Formula & Space group & Functional & Average volume per atom [Å³/atom] \\
\hline
ordered YSc$_{0.5}$Ga$_{0.5}$N$_{2}$ & #25 & r2SCAN meta-GGA & 12.7 \\